{"formula": "amorphous ternary oxide containing indium and gallium in a mole ratio of 1 to 5", "case": "O atom (bonded to 1 In and 2 Ga; 2.79 Å from the defect) at an O vacancy (charge +2; the missing O was bonded to 3 Ga; nearest metals Ga at 2.2 Å, Ga at 2.6 Å, Ga at 2.9 Å, Ga at 3.1 Å and Ga at 3.1 Å)", "xc": "LAK on r2SCAN geometries", "remark": "such values missed their lab check; a learned potential made the glass", "C_Q (e²qQ/h) of ¹⁷O [MHz]": 5.39}
{"formula": "amorphous In-Ga-Zn oxide (In:Ga:Zn = 10:1:1)", "case": "O atom (bonded to 3 In; 3.25 Å from the defect) at interstitial H (charge -1; as H on metal; nearest metals In at 1.8 Å, In at 2.6 Å, In at 2.9 Å, In at 3.0 Å and In at 3.1 Å)", "xc": "LAK on r2SCAN geometries", "remark": "such values missed their lab check; a learned potential made the glass; the structure isn't a minimum in HSE06; usually not the lowest form at this charge", "C_Q (e²qQ/h) of ¹⁷O [MHz]": 3.00}
{"formula": "amorphous ternary oxide containing gallium and zinc in a mole ratio of 1 to 2", "case": "O atom (bonded to 1 Ga and 3 Zn; 3.94 Å from the defect) at interstitial H (charge -1; as a hydroxyl; nearest metals Ga at 2.3 Å, Ga at 2.5 Å, Ga at 2.5 Å, Zn at 3.0 Å and Zn at 3.5 Å)", "xc": "LAK on r2SCAN geometries", "remark": "such values missed their lab check; a learned potential made the glass; metals trap two of the electrons, and in HSE06 such forms are almost never as stable as charge +1", "C_Q (e²qQ/h) of ¹⁷O [MHz]": -2.61}
{"formula": "amorphous In-Ga-Zn-O (In:Ga:Zn = 2:3:1)", "case": "O atom (bonded to 2 In and 1 Ga; to 3 In and 1 Ga without the defect; 3.42 Å from the defect) at interstitial H (charge -1; as a hydroxyl; nearest metals Zn at 2.4 Å, Ga at 2.6 Å, In at 2.7 Å, In at 2.8 Å and Ga at 3.0 Å)", "xc": "r2SCAN meta-GGA", "remark": "such values missed their lab check; a learned potential made the glass; it may ionize in a larger cell; metals trap two of the electrons, and in HSE06 such forms are almost never as stable as charge +1", "C_Q (e²qQ/h) of ¹⁷O [MHz]": 3.11, "electric-field-gradient (EFG) asymmetry η": 0.30}
{"formula": "amorphous ternary oxide containing gallium and zinc in a mole ratio of 1 to 1", "case": "O atom (bonded to 1 Ga and 3 Zn; to 1 Ga and 2 Zn without the defect; 3.06 Å from the defect) at an O vacancy holding two H (charge 0; as two H on metals; the missing O was bonded to 2 Ga and 1 Zn; nearest metals Ga at 1.7 Å, Ga at 2.9 Å, Ga at 3.1 Å, Zn at 3.6 Å and Ga at 3.7 Å)", "xc": "r2SCAN meta-GGA", "remark": "such values missed their lab check; a learned potential made the glass; includes a lasting rearrangement of the glass; the sign means little, as η is near 1", "C_Q (e²qQ/h) of ¹⁷O [MHz]": 2.27, "electric-field-gradient (EFG) asymmetry η": 0.92}
{"formula": "amorphous In-Ga-Zn-O (In:Ga:Zn = 1:1:4)", "case": "O atom (bonded to 2 In and 2 Zn; 2.92 Å from the defect) at interstitial H (charge -1; as H on metal; nearest metals Zn at 1.6 Å, Zn at 1.7 Å, Ga at 3.0 Å, Ga at 3.1 Å and Zn at 3.6 Å)", "xc": "HSE06 on r2SCAN geometries", "remark": "such values missed their lab check; a learned potential made the glass; usually not the lowest form at this charge", "C_Q (e²qQ/h) of ¹⁷O [MHz]": -2.02}
{"formula": "amorphous In-Zn oxide (In:Zn = 1:2)", "case": "O atom (neighbours Zn at 1.88 Å (which has 3 O), Zn at 1.99 Å (4 O), Zn at 2.14 Å (4 O), In at 2.20 Å (6 O); 3.05 Å from the defect) at an O vacancy (charge +2; the missing O was bonded to 4 Zn; nearest metals Zn at 2.0 Å, Zn at 2.1 Å, Zn at 2.3 Å, Zn at 2.5 Å and Zn at 3.5 Å)", "xc": "HSE06 on r2SCAN geometries", "remark": "such values missed their lab check; a learned potential made the glass; includes a lasting rearrangement of the glass", "C_Q (e²qQ/h) of ¹⁷O [MHz]": -1.91, "electric-field-gradient (EFG) asymmetry η": 0.70}
{"formula": "amorphous ternary oxide containing gallium and zinc in a mole ratio of 5 to 1", "case": "O atom (bonded to 2 Ga and 2 Zn; 2.80 Å from the defect) at interstitial H (charge -1; as H on metal; nearest metals Ga at 1.6 Å, Zn at 2.2 Å, Zn at 2.8 Å, Ga at 2.9 Å and Ga at 3.0 Å)", "xc": "HSE06 on r2SCAN geometries", "remark": "such values missed their lab check; a learned potential made the glass; usually not the lowest form at this charge; the sign means little, as η is near 1", "C_Q (e²qQ/h) of ¹⁷O [MHz]": 3.19}
{"formula": "amorphous ternary oxide containing indium and zinc in a mole ratio of 1 to 3", "case": "O atom (bonded to 4 Zn at 1.94 to 2.13 Å), pristine, quenched model 5", "xc": "r2SCAN meta-GGA", "remark": "such values missed their lab check; a learned potential made the glass", "C_Q (e²qQ/h) of ¹⁷O [MHz]": 1.09, "electric-field-gradient (EFG) asymmetry η": 0.70}
{"formula": "amorphous In-Ga-Zn-O (In:Ga:Zn = 3:2:1)", "case": "O atom (bonded to 1 In and 2 Ga; 3.50 Å from the defect) at interstitial H (charge -1; as H on metal; nearest metals Ga at 1.7 Å, Zn at 1.7 Å, Ga at 2.4 Å, In at 2.9 Å and In at 2.9 Å)", "xc": "r2SCAN meta-GGA", "remark": "such values missed their lab check; a learned potential made the glass; usually not the lowest form at this charge", "C_Q (e²qQ/h) of ¹⁷O [MHz]": 4.46, "electric-field-gradient (EFG) asymmetry η": 0.23}
{"formula": "amorphous In-Ga-Zn-O (In:Ga:Zn = 2:1:3)", "case": "O atom (bonded to 1 In, 1 Ga and 1 Zn; 2.92 Å from the defect) at an O vacancy holding one H (charge -1; as H on metal; the missing O was bonded to 2 In and 1 Ga; nearest metals Ga at 2.0 Å, In at 2.4 Å, In at 2.4 Å, Zn at 3.1 Å and Ga at 3.1 Å)", "xc": "r2SCAN meta-GGA", "remark": "such values missed their lab check; a learned potential made the glass; it may ionize in a larger cell; metals trap two of the electrons, and in HSE06 such forms are almost never as stable as charge +1; includes a lasting rearrangement of the glass", "C_Q (e²qQ/h) of ¹⁷O [MHz]": 5.58, "electric-field-gradient (EFG) asymmetry η": 0.41}
{"formula": "amorphous ternary oxide containing indium and zinc in a mole ratio of 1 to 5", "case": "O atom (bonded to 1 In and 3 Zn; 2.83 Å from the defect) at an O vacancy (charge 0; the missing O was bonded to 1 In and 3 Zn; nearest metals Zn at 1.7 Å, Zn at 1.7 Å, Zn at 1.7 Å, In at 2.5 Å and In at 3.4 Å)", "xc": "r2SCAN meta-GGA", "remark": "such values missed their lab check; a learned potential made the glass", "C_Q (e²qQ/h) of ¹⁷O [MHz]": 0.93, "electric-field-gradient (EFG) asymmetry η": 0.46}
{"formula": "amorphous In-Ga-Zn oxide (In:Ga:Zn = 4:1:1)", "case": "O atom (bonded to 4 In; 3.30 Å from the defect) at an O vacancy holding two H (charge +2; as one H on metal and a hydroxyl; the missing O was bonded to 4 In; nearest metals In at 2.1 Å, In at 2.3 Å, In at 2.5 Å, In at 2.6 Å and Ga at 3.3 Å)", "xc": "LAK on r2SCAN geometries", "remark": "such values missed their lab check; a learned potential made the glass", "C_Q (e²qQ/h) of ¹⁷O [MHz]": 2.76}
{"formula": "melt-quenched amorphous InGaZnO4 (quench rate 270 K/ps)", "case": "O atom (bonded to 2 Ga and 1 Zn; 3.43 Å from the defect) at an O vacancy with one H 2.3 Å away (charge -1; as H on metal; the missing O was bonded to 2 In and 2 Zn; the metals nearest to the vacant site are Zn at 1.6 Å, In at 1.8 Å, Zn at 1.9 Å, In at 2.3 Å and Ga at 3.4 Å)", "xc": "LAK on r2SCAN geometries", "remark": "such values missed their lab check; a learned potential made the glass; it may ionize in a larger cell; metals trap two of the electrons, and in HSE06 such forms are almost never as stable as charge +1", "C_Q (e²qQ/h) of ¹⁷O [MHz]": 5.43}
{"formula": "amorphous ternary oxide containing indium and gallium in a mole ratio of 3 to 1", "case": "O atom (bonded to 3 In; 2.56 Å from the defect) at interstitial H (charge +1; as a hydroxyl; nearest metals In at 2.7 Å, In at 2.7 Å, In at 2.8 Å, In at 2.9 Å and In at 3.0 Å)", "xc": "r2SCAN meta-GGA", "remark": "such values missed their lab check; a learned potential made the glass; includes a lasting rearrangement of the glass", "C_Q (e²qQ/h) of ¹⁷O [MHz]": 4.17, "electric-field-gradient (EFG) asymmetry η": 0.20}
{"formula": "amorphous ternary oxide containing indium and gallium in a mole ratio of 2 to 1", "case": "O atom (bonded to 1 In and 2 Ga at 1.84 to 2.26 Å), pristine, quenched model 5", "xc": "r2SCAN meta-GGA", "remark": "such values missed their lab check; a learned potential made the glass", "C_Q (e²qQ/h) of ¹⁷O [MHz]": 4.20, "electric-field-gradient (EFG) asymmetry η": 0.74}